Task: estimate the r2SCAN+SOC result for V2MoCu (P4/mmm).
Answer: formation energy per atom 0.1 eV per atom

Task: estimate the optB86b-vdW result for Ti4TaCo3 (P4/mmm).
Answer: V/N 14 A^3/atom

Q: What does HSE03 give for NbRh3Ga2 (P4/mmm)?
A: The calculated E_gap is 0.0 eV.

Q: What does WC give for KMg4Sb3 (R-3m) (under biaxial strain of +3% in the (0001) plane)?
A: The V/N is 31 A^3/atom.

Q: What does r2SCAN give for Cu3Ir4Pb2 (P-3m1)?
A: The formation energy per atom is 0.4 eV per atom.

Task: estimate the r2SCAN+SOC result for WSi5C6 (P3m1).
Answer: N(E) within ~0.4 eV of EF 0.160 states/eV per atom

Task: estimate the rVV10 result for YbOCl (R-3m) (remark: 4f levels left out).
Answer: N(E) within ~0.2 eV of EF 3.995 states/eV per atom

Task: estimate the BEEF-vdW result for HfZrZnN (C2/m) (remark: doubtful: it includes the strain energy of another functional's geometry).
Answer: Hf2ZnN–Zr2ZnN mixing energy (R-3m endmembers as reference) -2.638 meV atom⁻¹

Task: estimate the PET-MAD-S 1.6 (machine-learned potential) result for AgSn2 (I4/mcm).
Answer: formation energy per atom 0.1 eV per atom

Task: estimate the r2SCAN result for Mg4GeSe3S2 (Cm).
Answer: conduction-band effective mass 0.14 m_e

Q: What does PBEsol give for Hf2Nb5 (R-3m)?
A: The V/N is 18 A^3/atom.

Q: What does vdW-DF2 give for VMo3 (Fm-3m) (fixed VCr3 cell)?
A: The N(E) within ~0.2 eV of EF is 0.518 states/eV per atom and the mean Fermi speed is 7.224 10⁵ m/s.

Task: estimate the optB88-vdW result for K3NaN4Br2 (Cm).
Answer: formation energy per atom -1.0 eV per atom

Q: What does TM give for Mn3Mo (Immm) (-2.4% biaxial strain in the (001) plane)?
A: The magnetization M is 0.8 μ_B/atom.

Q: What does PBEsol give for Li2ClI (I-42d)?
A: The lowest q = 0 optical phonon frequency ν_opt (minus sign if imaginary) is 54.55 cm^-1, the direction-averaged optical dielectric constant is 3.026, the n_avg (long-wavelength limit, mean over directions) is 1.740 and the double refraction (ne − no) is 0.009.

Task: estimate the MACE-MPA-0 (machine-learned potential) result for ZrFe4Au (F-43m) (under biaxial strain of -1% in the (001) plane) (remark: without LO-TO splitting).
Answer: maximum zone-center phonon frequency (no LO-TO splitting) 225 cm^-1

Task: estimate the r2SCAN result for AlB2N3 (I-4m2) (under biaxial strain of +1.5% in the (110) plane).
Answer: calculated minimum direct energy gap 4.197 eV

Q: What does MACE-MPA-0 (machine-learned potential) give for BaPt2In2 (I4/mmm) (at p = 3 GPa) (remark: without LO-TO splitting)?
A: The maximum zone-center phonon frequency (no LO-TO splitting) is 148 cm^-1.

Task: estimate the SevenNet-l3i5 (machine-learned potential) result for AgIn4AlSe8 (P-42m).
Answer: Hill-averaged shear modulus GH 12.97 GPa, Young's modulus E in the Hill approximation 33.03 GPa, C11 38.70 GPa, C12 21.19 GPa, C13 17.56 GPa and C33 30.80 GPa

Q: What does HSE06 give for MgIn3O (Pm-3m) (fixed MgY3O cell)?
A: The N(E) within ~0.2 eV of EF is 0.316 states/eV per atom.

Task: estimate the r2SCAN result for Ca2MgH6 (P-3m1).
Answer: formation energy per atom -0.5 eV per atom

Task: estimate the PET-OMAD-S (machine-learned potential) result for AuPt (P-6m2) (remark: without LO-TO splitting).
Answer: maximum zone-center phonon frequency (no LO-TO splitting) 140 cm^-1

Task: estimate the SCAN+rVV10 result for MnGe2SeTe2 (P3m1) (remark: not the ground state).
Answer: magnetization M 0.8 μ_B/atom

Task: estimate the rev-vdW-DF2 result for Ba2PdAuP2 (P-6m2) (at p = 4 GPa).
Answer: V/N 24 A^3/atom